{"formula": "(100)-oriented LaRu2GeP surface", "sg": "I4mm", "case": "4.1 Å thick film", "xc": "PBEsol", "work function [eV]": 4.1}
{"formula": "(11-20)-oriented Co2PtNiCu4 surface", "sg": "P3m1", "case": "5.1 Å thick film", "xc": "r²SCAN+rVV10", "work function [eV]": 4.6}